First-principles data

Task: estimate the HSE06 result for the (101) surface of Hf2TiGe2 [P4/mbm] (9.8 Å film).
Answer: electron work function 3.80 eV

Task: estimate the rev-vdW-DF2 result for SnSSe [P2/m, No. 10].
Answer: calculated lowest direct bandgap 0.761 eV

Task: estimate the r2SCAN result for the (001) surface of YScIr [Pnma, No. 62] (17.1 Å slab).
Answer: electron work function 3.03 eV

Task: estimate the HSE06 result for Bi replacing Te (site 2 of 3) in ordered ZnS₀.₂₅Te₀.₇₅ [P3m1, No. 156] (1 of 12 replaced) (remark: doubtful: it includes the strain energy of another functional's geometry).
Answer: ΔE_sub 2.19 eV

Task: estimate the MS-PBEl result for Tl substituting for In (11-fold site) in Pt2In3 [P-3m1] (1 in 18).
Answer: average DOS within approximately ±0.4 eV of the Fermi level 0.249 states/eV per atom

Task: estimate the PBEsol result for the (110) surface of PdAgZnIn [F4̄3m, No. 216] (4.5 Å slab).
Answer: average DOS within approximately ±0.2 eV of the Fermi level 0.503 states/eV per atom

Task: estimate the MACE-MPA-0 (machine-learned potential) result for a neutral Na vacancy in NaN3 [R-3m] (32-atom cell, N-rich).
Answer: defect formation enthalpy ΔH_f 1.29 eV

Task: estimate the PBEsol result for Ga replacing Zn in ZnAl₃ [C2/m, No. 12] (1 of 9 replaced).
Answer: average DOS within approximately ±0.4 eV of the Fermi level 0.374 states/eV per atom

Task: estimate the PBEsol result for a neutral Ta vacancy in TaIrO4 [C2/m] (48-atom cell, from the pure elements) (remark: doubtful).
Answer: defect formation enthalpy ΔH_f 9.14 eV

Task: estimate the PBEsol result for the (100) surface of Zr₄PtZn [C2/m, No. 12] (16.3 Å slab).
Answer: electron work function 4.15 eV

Q: What does SevenNet-l3i5 (machine-learned potential) give for Cr12IrRh3 [Fm-3]?
A: The bulk modulus is 254 GPa.

Q: What does MACE-MPA-0 (machine-learned potential) give for the (0001) surface of VAu₃ [P6₃/mmc, No. 194] (9.2 Å slab) (remark: not the ground state)?
A: The surface formation energy is 0.88 J m⁻².

Task: estimate the HSE06 result for TiRuAgAl [I4̄m2, No. 119] (remark: doubtful: it includes the strain energy of another functional's geometry).
Answer: formation energy from the elements -0.31 eV atom⁻¹

Q: What does vdW-DF give for TiNb3Al12 [Im-3m]?
A: The average DOS within approximately ±0.4 eV of the Fermi level is 0.557 states/eV per atom.

Q: What does HSE06 give for the (11-20) surface of Zr2AlC [R-3m] (9.9 Å film)?
A: The calculated band gap E_g is 0.00 eV.

Task: estimate the N12 result for the (110) surface of Ir3Se2Te4 [C2/m] (15.4 Å film).
Answer: average DOS within approximately ±0.2 eV of the Fermi level 0.366 states/eV per atom

Q: What does PBEsol give for K₂Hf₂Br₅Cl [Amm2, No. 38]?
A: The volume is 28.6 Å3/atom.

Q: What does HSE06 give for Al₄TeS₃Se₂ [Cm, No. 8]?
A: The calculated band gap E_g is 3.34 eV.

Q: What does LDA give for the (001) surface of Ge [P42/mnm] (10.0 Å film, hydrogen-capped) (remark: doubtful: it includes the strain energy of another functional's geometry)?
A: The surface formation energy with respect to the bulk and H₂ molecules is 0.056 J m⁻².

Q: What does SevenNet-l3i5 (machine-learned potential) give for IrPTe [Pmn21]?
A: The bulk modulus is 128 GPa.

Task: estimate the HSE06 result for the (101) surface of Zr₄GaSi [P4/mcc, No. 124] (4.1 Å slab).
Answer: average DOS within approximately ±0.2 eV of the Fermi level 1.008 states/eV per atom

Q: What does HISS give for a 2D sheet of germanium carbide [P2/m, No. 10] (3-layer slab)?
A: The calculated band gap E_g is 0.72 eV.

Q: What does r2SCAN give for BaTl₂MoWO₈ [R3m, No. 160]?
A: The m_e* is 1.72 mₑ.

Task: estimate the PET-OMat-S (machine-learned potential) result for the (010) surface of Fe₂PtNi₄ [Cm, No. 8] (5.1 Å slab).
Answer: surface formation energy 2.24 J m⁻²